DFT results

1. amorphous SiO2 with 4.1 OH per nm², etch step (*O)3Si(OH) + HF(g) → (*O)2SiF(OH) + *OH (HF breaking the Si-O back bond, with a neighbouring group of the surface as the proton's relay), at a site where one Si atom starts bonded to O at 1.60, O at 1.63, O at 1.64, O at 1.64 Å, 1.45 nm² cell: rev-vdW-DF2//r2SCAN+rVV10 (remark: not checked against measurements; one patch of a glass that a learned potential made; one site of one small amorphous model; the surface is metastable, as it has a lower form) ΔE_ads before reaction (negative if bound) -0.56 eV
2. Si(111), with one H on each top Si atom, etch step (*Si)3Si• + PF5(g) → (*Si)3SiF + PF4(g) (the dangling bond taking F from PF5), 1.15 nm² cell: r2SCAN+rVV10 (remark: not checked against measurements) ΔE_ads prior to reaction (< 0 when bound) -0.21 eV, reaction energy from separated reactants to separated products -0.23 eV, reaction energy ΔE_r (free reactants to adsorbed products, desorption excluded) -0.48 eV, desorption energy of the gas-phase product 0.25 eV